r²SCAN predicts that In_Mg (10-fold site) in monoclinic Mg3AsSb (Pm) (site fraction 1/18) has a calculated highest occupied to lowest unoccupied eigenvalue gap of 0.000 eV. GGA-PBE predicts that a (010)-oriented surface of monoclinic ZrSiN2O (Cc) (5.7 Å thick layer) has a calculated electronic band gap of 2.43 eV. optB88-vdW gives beta-diniobium nitride (P-31m) a N(E) within ~0.4 eV of EF of 0.437 states/eV per atom. DFT-LDA predicts that a 2D slab of 2H-lanthanum dibromide (N = 3 layers) has a calculated electronic band gap of 0.00 eV.